First-principles data

As4O9Sm2 [#2], Cl substituting for O
functional: the study of a defect in HSE06 (with r2SCAN's lattice and size correction)
remark: 4f levels left out
depth of the defect donor level from the conduction band edge (HSE06 hybrid functional): 2.21 eV
defect acceptor ionization energy E_A − E_V calculated with HSE06: 2.28 eV
HSE06 depth of the defect's deepest level from the nearer band edge: 2.21 eV

Nb2O11Sr6 [#1], Se substituting for Nb
functional: the study of a defect in HSE06 (with r2SCAN's lattice and size correction)
depth of the defect donor level from the conduction band edge (HSE06 hybrid functional): 2.51 eV
defect acceptor ionization energy E_A − E_V calculated with HSE06: 2.63 eV
HSE06 depth of the defect's deepest level from the nearer band edge: 2.51 eV

ZrMo2O8 [C2/m], Mo on Zr's site
functional: the study of a defect in HSE06 (with r2SCAN+rVV10's lattice and size correction)
depth of the defect donor level from the conduction band edge (HSE06 hybrid functional): 1.51 eV
defect acceptor ionization energy E_A − E_V calculated with HSE06: 3.35 eV
HSE06 depth of the defect's deepest level from the nearer band edge: 1.99 eV

BiS6Sc3 [#11], Cl substituting for S
functional: the study of a defect in HSE06 (with r2SCAN's lattice and size correction)
depth of the defect donor level from the conduction band edge (HSE06 hybrid functional): 0.62 eV
defect acceptor ionization energy E_A − E_V calculated with HSE06: 1.78 eV
HSE06 depth of the defect's deepest level from the nearer band edge: 0.62 eV

BaMo3O10 [P21/c], Nb on Mo's site
functional: the study of a defect in HSE06 (with r2SCAN's lattice and size correction)
depth of the defect donor level from the conduction band edge (HSE06 hybrid functional): 2.24 eV
defect acceptor ionization energy E_A − E_V calculated with HSE06: 1.65 eV
HSE06 depth of the defect's deepest level from the nearer band edge: 1.65 eV

CdHgSeTe [#160], vacant Te site
functional: the study of a defect in HSE06 (with r2SCAN+rVV10's lattice and size correction)
depth of the defect donor level from the conduction band edge (HSE06 hybrid functional): 0.08 eV
HSE06 depth of the defect's deepest level from the nearer band edge: 0.08 eV

alpha-MoO3 [Pnma], interstitial Na
functional: the study of a defect in HSE06 (with r2SCAN+rVV10's lattice and size correction)
depth of the defect donor level from the conduction band edge (HSE06 hybrid functional): 0.32 eV
HSE06 depth of the defect's deepest level from the nearer band edge: 0.32 eV

Bi2O16Te2W3 [#15], antisite Bi on the Te sublattice
functional: the study of a defect in HSE06 (with r2SCAN's lattice and size correction)
depth of the defect donor level from the conduction band edge (HSE06 hybrid functional): 3.18 eV
defect acceptor ionization energy E_A − E_V calculated with HSE06: 1.15 eV
HSE06 depth of the defect's deepest level from the nearer band edge: 1.15 eV

Br2SeSr2 [#164], Zr substituting for Sr
functional: the study of a defect in HSE06 (with r2SCAN+rVV10's lattice and size correction)
depth of the defect donor level from the conduction band edge (HSE06 hybrid functional): 1.30 eV
defect acceptor ionization energy E_A − E_V calculated with HSE06: 3.94 eV
HSE06 depth of the defect's deepest level from the nearer band edge: 2.03 eV

BCu2InSe4 [#82], Li interstitial
functional: a hydrogen-like model (on r2SCAN's band mass)
remark: a hydrogen-like estimate
depth of the defect donor level from the conduction band edge (HSE06 hybrid functional): 0.01 eV
HSE06 depth of the defect's deepest level from the nearer band edge: 0.01 eV

ZnH2C4O4 [#15], Tl substituting for Zn
functional: the study of a defect in HSE06 (with r2SCAN's lattice and size correction)
depth of the defect donor level from the conduction band edge (HSE06 hybrid functional): 1.97 eV
defect acceptor ionization energy E_A − E_V calculated with HSE06: 3.00 eV
HSE06 depth of the defect's deepest level from the nearer band edge: 1.97 eV

GeHfO5Sr [#15], Sb substituting for Hf
functional: the study of a defect in HSE06 (with r2SCAN's lattice and size correction)
depth of the defect donor level from the conduction band edge (HSE06 hybrid functional): 1.36 eV
defect acceptor ionization energy E_A − E_V calculated with HSE06: 4.15 eV
HSE06 depth of the defect's deepest level from the nearer band edge: 1.36 eV

MgO2Zn [#156], Mn substituting for Mg
functional: the study of a defect in HSE06 (with r2SCAN's lattice and size correction)
depth of the defect donor level from the conduction band edge (HSE06 hybrid functional): 2.20 eV
HSE06 depth of the defect's deepest level from the nearer band edge: 1.35 eV

BiInTe3 [#11], Ti substituting for Bi
functional: the study of a defect in HSE06 (with r2SCAN+rVV10's lattice and size correction)
depth of the defect donor level from the conduction band edge (HSE06 hybrid functional): 0.31 eV
HSE06 depth of the defect's deepest level from the nearer band edge: 0.31 eV

O3Sc2 [#167], vanadium substituting for Sc
functional: the study of a defect in HSE06 (with r2SCAN's lattice and size correction)
depth of the defect donor level from the conduction band edge (HSE06 hybrid functional): 3.24 eV
defect acceptor ionization energy E_A − E_V calculated with HSE06: 4.26 eV
HSE06 depth of the defect's deepest level from the nearer band edge: 2.79 eV

Al2GeN4Zn [#121], vanadium substituting for Ge
functional: the study of a defect in HSE06 (with r2SCAN's lattice and size correction)
depth of the defect donor level from the conduction band edge (HSE06 hybrid functional): 2.16 eV
defect acceptor ionization energy E_A − E_V calculated with HSE06: 3.40 eV
HSE06 depth of the defect's deepest level from the nearer band edge: 2.09 eV